DD-PBE0 on HSE06 geometries predicts that F on O's site next to La on Zr's site in HfZrO4 (Pc) (polar orthorhombic phase, Hf and Zr in alternate (001) planes, charge -1, spin 1/2, on the O site with 1 Hf and 2 Zr at a mean 2.11 Å, about C1 symmetry, nucleus: Hf with 7 O at 2.06 to 2.23 Å, 3.38 Å from the atom with the most spin) (remark: this charge is never the stable one) has a site spin magnetisation (Voronoi-cell integration) of 0.020 electrons.
r2SCAN on HSE06 geometries predicts that a Zn substitutional on Si (Zn_{Si}) in beta-SiC (3C polytype, charge -1, spin 1/2, about C3v symmetry, nucleus: C with 4 Si at 1.87 to 1.90 Å, 6.35 Å from the atom with the most spin, mean of 3 alike) has a site spin magnetisation (Voronoi-cell integration) of 0.013 electrons.
r2SCAN on HSE06 geometries gives the Pt-Sn pair (Pt_{Si}–Sn_{Si}) in diamond cubic Si (charge +1, spin 1/2, about Cs symmetry, nucleus: Si with 1 Pt at 2.34 Å and 3 Si at 2.34 to 2.39 Å, 4.04 Å from the atom with the most spin, mean of 2 alike) a site spin magnetisation (Voronoi-cell integration) of 0.066 electrons.
HSE06 predicts that a Ta substitutional on Al (Ta_{Al}) in w-AlN (charge +1, spin 1/2, about Cs symmetry, nucleus: Al with 4 N at 1.86 to 1.90 Å, 3.2 Å from the atom with the most spin, mean of 2 alike) has a site spin magnetisation (Voronoi-cell integration) of 0.008 electrons, an atomic s spin population ρ_s (PAW sphere) of 0.002 electrons, a l = 1 component of the spin population in the atom's PAW sphere of 0.004 electrons and an integrated d spin density inside the atomic PAW sphere of 0.001 electrons.
DD-PBE0 on HSE06 geometries predicts that B on Si's site next to Mg on Si's site in β-Si3N4 (P63/m) (charge 0, spin 1/2, about C1 symmetry, nucleus: Si with 4 N at 1.70 to 1.85 Å, 1.85 Å from the atom with the most spin) has a site spin magnetisation (Voronoi-cell integration) of -0.003 electrons.
r2SCAN on HSE06 geometries gives the Si-Y pair (Si_{Hf}–Y_{Hf}) in m-HfO2 (charge 0, spin 1/2, about C1 symmetry, nucleus: Hf with 7 O at 2.02 to 2.32 Å, 2.12 Å from the atom with the most spin) (remark: a lower, rearranged state exists) a site spin magnetisation (Voronoi-cell integration) of -0.002 electrons.
DD-PBE0 on HSE06 geometries gives a vanadium interstitial defect in zinc-blende SiGe (F-43m, cubic) (an ordered alloy, charge 0, spin 1/2, about C3v symmetry, nucleus: Ge with 4 Si at 2.40 to 2.48 Å and 1 V at 2.78 Å, 2.78 Å from the atom with the most spin, mean of 3 alike) (remark: the ground state is unsure) a site spin magnetisation (Voronoi-cell integration) of 0.039 electrons.
DD-PBE0 on HSE06 geometries predicts that an Ag substitutional on Ga (Ag_{Ga}) in zinc-blende GaAs (charge -1, spin 1/2, about C1 symmetry, nucleus: Ga with 4 As at 2.43 to 2.47 Å, 2.43 Å from the atom with the most spin) (remark: sensitive to the k-mesh) has a site spin magnetisation (Voronoi-cell integration) of 0.010 electrons.
PBEsol on HSE06 geometries gives a Ru substitutional (Ru_{Ge}) in diamond-cubic Ge (at the measured lattice, charge -1, spin 1/2, about C3v symmetry, nucleus: Ge with 4 Ge at 2.44 to 2.45 Å, 6.1 Å from the atom with the most spin, mean of 3 alike) (remark: sensitive to the k-mesh) a site spin magnetisation (Voronoi-cell integration) of 0.013 electrons.
HSE06 gives the F-F pair (F_{O}–F_{O}) in bixbyite Y2O3 (charge +1, spin 1/2, about C1 symmetry, nucleus: Y with 6 O at 2.28 to 2.33 Å, 3.89 Å from the atom with the most spin) (remark: this charge is never the stable one) a site spin magnetisation (Voronoi-cell integration) of 0.090 electrons, an atomic s spin population ρ_s (PAW sphere) of 0.005 electrons, a l = 1 component of the spin population in the atom's PAW sphere of 0.009 electrons, an integrated d spin density inside the atomic PAW sphere of 0.044 electrons and a f-projected spin magnetization within the atom's PAW sphere of 0.002 electrons.
r2SCAN on HSE06 geometries gives the N-S pair (N_{C}–S_{C}) in diamond (C) (charge 0, spin 1/2, about Cs symmetry, nucleus: C with 3 C at 1.50 to 1.54 Å and 1 S at 1.68 Å, 1.68 Å from the atom with the most spin, mean of 2 alike) (remark: this charge is never the stable one) a site spin magnetisation (Voronoi-cell integration) of 0.037 electrons.
PBEsol on HSE06 geometries predicts that the C-N pair (C_{N}–N_{O}) in sinoite (Si2N2O) (charge +1, spin 1/2, about C1 symmetry, nucleus: Si with 1 O at 1.62 Å and 3 N at 1.72 to 1.76 Å, 5.57 Å from the atom with the most spin) has a site spin magnetisation (Voronoi-cell integration) of 0.004 electrons.